Simulation summary

Task: estimate the r²SCAN result for an O atom (bonded to 2 Ga and 1 Zn; 3.81 Å from the defect) at interstitial H (charge +1; as a hydroxyl; nearest metals Ga at 2.3 Å, Zn at 2.4 Å, Ga at 2.5 Å, Ga at 2.5 Å and Zn at 2.6 Å) in Ga-Zn-O in the amorphous phase (Ga:Zn at. ratio 2:1) (remark: such values missed their lab check; a learned potential made the glass).
Answer: quadrupole coupling C_Q of ¹⁷O 5.31 MHz and field-gradient asymmetry η 0.70

Q: What does r²SCAN with semicore states give for an O atom (bonded to 2 Ga and 2 Zn at 1.89 to 2.20 Å) in amorphous In-Ga-Zn oxide (In:Ga:Zn = 1:4:1) (defect-free, quenched sample 8) (remark: such values missed their lab check; a learned potential made the glass)?
A: The quadrupole coupling C_Q of ¹⁷O is -1.59 MHz.

Q: What does HSE06 on r²SCAN geometries give for an O atom (bonded to 3 In; 3.25 Å from the defect) at interstitial H (charge -1; as H on metal; nearest metals Ga at 1.8 Å, In at 2.1 Å, In at 2.3 Å, In at 3.0 Å and Ga at 3.3 Å) in In-Ga-O in the amorphous phase (In:Ga at. ratio 1:1) (remark: such values missed their lab check; a learned potential made the glass; usually not the lowest form at this charge)?
A: The quadrupole coupling C_Q of ¹⁷O is 5.19 MHz.

Q: What does r²SCAN give for an O atom (bonded to 3 Ga; 2.74 Å from the defect) at an O vacancy with two H 2.7 and 4.2 Å away (charge +2; as one H on metal and a hydroxyl; the missing O was bonded to 3 Ga; the metals nearest to the vacant site are Ga at 2.0 Å, Ga at 2.1 Å, Ga at 2.4 Å, Ga at 2.8 Å and Ga at 3.4 Å) in Ga-Zn-O in the amorphous phase (Ga:Zn at. ratio 5:1) (remark: such values missed their lab check; a learned potential made the glass)?
A: The quadrupole coupling C_Q of ¹⁷O is 5.49 MHz and the field-gradient asymmetry η is 0.44.

Q: What does HSE06 on r²SCAN geometries give for an O atom (bonded to 1 Ga and 3 Zn; 3.10 Å from the defect) at an O vacancy (charge +2; the missing O was bonded to 1 Ga and 2 Zn; nearest metals Zn at 2.3 Å, Zn at 2.4 Å, Ga at 2.5 Å, Zn at 2.9 Å and Ga at 3.0 Å) in amorphous In-Ga-Zn oxide (In:Ga:Zn = 1:3:6) (remark: such values missed their lab check; a learned potential made the glass)?
A: The quadrupole coupling C_Q of ¹⁷O is -2.48 MHz.

Task: estimate the r²SCAN with semicore states result for an O atom (bonded to 3 In and 1 Zn at 2.00 to 2.28 Å) in amorphous In-Ga-Zn oxide (In:Ga:Zn = 10:1:1) (defect-free, quenched sample 7) (remark: such values missed their lab check; a learned potential made the glass).
Answer: quadrupole coupling C_Q of ¹⁷O 2.39 MHz

Q: What does HSE06 on r²SCAN geometries give for an O atom (bonded to 3 In and 1 Zn; 3.31 Å from the defect) at an O vacancy holding one H (charge -1; as H on metal; the missing O was bonded to 2 In and 1 Ga; nearest metals In at 1.9 Å, Ga at 1.9 Å, In at 2.4 Å, Zn at 2.6 Å and Zn at 3.3 Å) in amorphous In-Ga-Zn oxide (In:Ga:Zn = 2:1:3) (remark: such values missed their lab check; a learned potential made the glass; it may ionize in a larger cell; metals trap two of the electrons, and in HSE06 such forms are almost never as stable as charge +1)?
A: The quadrupole coupling C_Q of ¹⁷O is 2.53 MHz.

Task: estimate the LAK on r²SCAN geometries result for an O atom (bonded to 4 In at 2.10 to 2.26 Å) in In-Zn-O in the amorphous phase (In:Zn at. ratio 2:1) (defect-free, melt-quenched sample 6) (remark: such values missed their lab check; a learned potential made the glass).
Answer: quadrupole coupling C_Q of ¹⁷O 3.58 MHz

Q: What does LAK on r²SCAN geometries give for an O atom (bonded to 2 In, 1 Ga and 1 Zn at 1.90 to 2.28 Å) (the lower in coupling of 2 such) in amorphous In-Ga-Zn oxide (In:Ga:Zn = 3:2:1) (defect-free, quenched sample 5) (remark: such values missed their lab check; a learned potential made the glass)?
A: The quadrupole coupling C_Q of ¹⁷O is -2.90 MHz.

Q: What does HSE06 on r²SCAN geometries give for an O atom (bonded to 3 Ga and 1 Zn; 3.44 Å from the defect) at an O vacancy (charge 0; the missing O was bonded to 1 Ga and 3 Zn; nearest metals Zn at 1.5 Å, Zn at 1.6 Å, Zn at 1.9 Å, Ga at 1.9 Å and Zn at 3.7 Å) in amorphous Ga-Zn oxide (Ga:Zn = 1:1) (remark: such values missed their lab check; a learned potential made the glass)?
A: The quadrupole coupling C_Q of ¹⁷O is -3.10 MHz.

Q: What does r²SCAN with semicore states give for an O atom (bonded to 1 Ga and 3 Zn at 1.88 to 2.20 Å) in Ga-Zn-O in the amorphous phase (Ga:Zn at. ratio 1:2) (defect-free, melt-quenched sample 3) (remark: such values missed their lab check; a learned potential made the glass)?
A: The quadrupole coupling C_Q of ¹⁷O is 2.86 MHz.

Task: estimate the LAK on r²SCAN geometries result for an O atom (bonded to 2 Ga and 1 Zn at 1.82 to 2.09 Å) in a-InGaZnO (In:Ga:Zn = 2:3:1) (defect-free, melt-quenched sample 5) (remark: such values missed their lab check; a learned potential made the glass).
Answer: quadrupole coupling C_Q of ¹⁷O 4.51 MHz

Task: estimate the r²SCAN result for an O atom (bonded to 3 In and 1 Ga; 3.89 Å from the defect) at interstitial H (charge +1; as a hydroxyl; nearest metals Ga at 2.2 Å, Ga at 2.5 Å, In at 2.7 Å, In at 2.8 Å and Ga at 2.8 Å) in amorphous In-Ga oxide (In:Ga = 2:1) (remark: such values missed their lab check; a learned potential made the glass).
Answer: quadrupole coupling C_Q of ¹⁷O -3.59 MHz and field-gradient asymmetry η 0.64

Q: What does r²SCAN give for an O atom (of a hydroxyl; neighbours Ga at 1.86 Å (which has 4 O), In at 2.32 Å (4 O); H at 0.989 Å; 0.99 Å from the defect) at interstitial H (charge -1; as a hydroxyl; nearest metals Ga at 2.4 Å, In at 2.6 Å, Ga at 2.7 Å, Ga at 2.9 Å and Ga at 2.9 Å) in In-Ga-O in the amorphous phase (In:Ga at. ratio 1:5) (remark: such values missed their lab check; a learned potential made the glass; metals trap two of the electrons, and in HSE06 such forms are almost never as stable as charge +1)?
A: The quadrupole coupling C_Q of ¹⁷O is 6.17 MHz and the field-gradient asymmetry η is 0.68.

Task: estimate the HSE06 on r²SCAN geometries result for an O atom (bonded to 2 Ga and 1 Zn; to 2 Ga and 2 Zn without the defect; 2.98 Å from the defect) at interstitial H (charge -1; as H on metal; nearest metals Zn at 1.6 Å, Zn at 1.8 Å, Zn at 2.9 Å, In at 3.3 Å and Ga at 3.5 Å) in a-InGaZnO (In:Ga:Zn = 1:2:1) (remark: such values missed their lab check; a learned potential made the glass; usually not the lowest form at this charge; includes a lasting rearrangement of the glass).
Answer: quadrupole coupling C_Q of ¹⁷O 5.14 MHz

Task: estimate the LAK on r²SCAN geometries result for an O atom (bonded to 3 In and 1 Ga; 3.58 Å from the defect) at an O vacancy (charge +2; the missing O was bonded to 4 In; nearest metals In at 2.1 Å, In at 2.2 Å, In at 2.4 Å, In at 2.6 Å and In at 3.5 Å) in amorphous In-Ga oxide (In:Ga = 3:1) (remark: such values missed their lab check; a learned potential made the glass; the structure isn't a minimum in HSE06).
Answer: quadrupole coupling C_Q of ¹⁷O -2.11 MHz